Calculated properties

* a free-standing (-201) film of 10 cation layers cut from β (C2/m) Ga2O3, indexed on a 12.2 × 3.0 × 5.8 Å cell, bare: r2SCAN+rVV10 (remark: not checked against measurements) tensile (+) or compressive (−) surface stress along the cell's 3.04 Å axis -2.62 N/m, transverse surface stress (90° to the 3.04 Å cell axis, tensile > 0) -2.25 N/m, absolute value of the shear surface stress τxy with x parallel to the 3.04 Å lattice vector 0.00 N/m